With r2SCAN, we obtain for Hf1 Ni2 Ta3 (Fmm2) a CIE 1976 lightness of 81, a colour parameter a* of 0.00, a b* of 7 and a CIE 1976 a,b chroma of 7.
Calculations on Bi1 O7 Ru2 Y1 (Imma) with r2SCAN yield a magnetic moment of 0.00 Bohr magnetons per atom.
Calculations on Co5 Mn2 V1 (I4/mmm) with r2SCAN yield a magnetic moment of 1.90 Bohr magnetons per atom.
Calculations on Br4 Na2 Ni1 (Cmmm) with r2SCAN+U+rVV10 yield a magnetic moment of 0.00 Bohr magnetons per atom.
Calculations on Ba3 H6 In2 O18 P6 (R-3) with r2SCAN yield an E above hull of 0.0 meV atom⁻¹, a cohesive energy of 4.92 eV atom⁻¹ and a crystal density of 3.75 g/cc.
With r2SCAN+rVV10, we obtain for C$_{4}$H$_{8}$ErNO$_{8}$ (P2$_{1}$) an average atomic basin volume of nitrogen from Bader analysis of 15.8 Å^3, an average atomic basin volume of hydrogen from Bader analysis of 4.1 Å^3, an average atomic basin volume of erbium from Bader analysis of 12.2 Å^3, an average atomic basin volume of carbon from Bader analysis of 5.9 Å^3 and an average atomic basin volume of oxygen from Bader analysis of 14.9 Å^3.
Calculations on Ni3 Si5 Zn1 (C2/c) with r2SCAN yield a distance between the nearest nickel and silicon atoms of 2.28 Å and a distance between the nearest nickel and zinc atoms of 2.38 Å.
Calculations on Ca1 Co1 Fe1 La1 O6 (Pc) with r2SCAN+U yield a DOS effective mass m$_{d}$* of the conduction band of 1.9 m_e, a CB effective density of states at 300 K of 6.4e+19 cm⁻³, a splitting between the lowest CB and the next like-spin CB of 0.00 eV, a separation between the spin-up and spin-down conduction band minima of 0.47 eV, an effective mass of holes of 0.61 m_e and a valence-band density-of-states effective mass of 1.3 m_e.
Calculations on C$_{16}$H$_{4}$F$_{8}$S$_{4}$ (P2$_{1}$/c) with r2SCAN+rVV10 yield a mean atomic volume of 12.2 Å^3/atom.
Calculations on C$_{7}$H$_{7}$BN$_{2}$O (P2$_{1}$/c) with r2SCAN+rVV10 yield a n(O 2p) per atom summed over filled states of 4.9, an occupied O 2p band center relative to the valence band maximum of -4.61 eV, a n(N 2p) per atom summed over filled states of 3.5 and an occupied N 2p band center relative to the valence band maximum of -5.10 eV.
Calculations on Ca1 Y2 Zn6 (P6/mmm) with r2SCAN yield a V$_{zz}$ at the Zn nucleus of 8.04 ×10²¹ V/m², an EFG asymmetry parameter η at the Zn site of 0.29, a magnitude of C$_{Q}$(Zn) of 23.7 MHz and a highest Zn NQR frequency of 7.00 MHz.
Calculations on Pd3AuO6 (Cmmm) with r2SCAN yield a magnetic moment of 0.00 Bohr magnetons per atom.